Q: What does r²SCAN+rVV10 with HSE06 band edges give for the Pb(111)/MgSiN$_{2}$(010) interface?
A: The electron barrier is 2.79 eV.

Q: What does r²SCAN+rVV10 give for a Rh(111) [Fm$\bar{3}$m]/GaF$_{3}$(01$\bar{1}$2) [R$\bar{3}$c] stack?
A: The shortest distance across is 2.20 Å and the interface dipole is -0.88 eV.

Q: What does r2SCAN give for P$_{2}$O$_{5}$ on an InAs substrate (remark: a learned potential made the glass; this method failed its lab check)?
A: The insulator density is 1.923 g/cm³ and the insulator's optical permittivity is 1.993.

Task: estimate the r²SCAN+rVV10 result for a BaH$_{2}$(001) [Pnma]/MgO(100) [Fm$\bar{3}$m] stack.
Answer: work of separation 0.47 J/m², shortest distance across 2.16 Å and interface dipole -0.56 eV

Q: What does r²SCAN+rVV10 give for bilayer GePSe?
A: The normal stiffness is 42.4 GPa/nm, the shear stiffness is 19.6 GPa/nm and the gap between the layers' outermost nuclei is 2.577 Å.

Q: What does r²SCAN+rVV10 with HSE06 band edges give for PtGe(101) [Pnma] on AlF$_{3}$(01$\bar{1}$2) [R$\bar{3}$c] (remark: this method failed a lab check: a barrier's change between two metals on one substrate)?
A: The electron barrier is 2.23 eV and the hole barrier is 8.52 eV.

Task: estimate the a dielectric-dependent hybrid+SOC result for Sr0.5Ca0.5SnO3/KNbO3 on GdScO3(001) (remark: this method failed a lab check: barrier for electrons).
Answer: electron barrier from the first layer into the second -1.177 eV

Task: estimate the r²SCAN+rVV10 with HSE06 band edges result for MoSi$_{2}$(001) [I4/mmm] on SrSiO$_{3}$(11$\bar{1}$) [C2/c] (remark: this method failed a lab check: a barrier's change between two metals on one substrate).
Answer: electron barrier 1.55 eV and hole barrier 4.90 eV